Computed values

We ran HSE on AgF5Fr (C2/m) ((010)-plane biaxial strain: +1%) and found that its V/N is 19.9 A^3/atom.
When Co2HfSi2 (I4/mmm) ((100)-plane biaxial strain: +1.5%) is calculated with r2SCAN+rVV10, the V/N is 13.2 A^3/atom.
When β-Mg2P2O7 (C2/m) is calculated with HSE, the theoretical min. direct gap is 7.815 eV.
When Ag4BaCaS4 (C2/m) is calculated with SOGGA, the direction-averaged hole mass m_h (harmonic mean) is 0.381 m_e.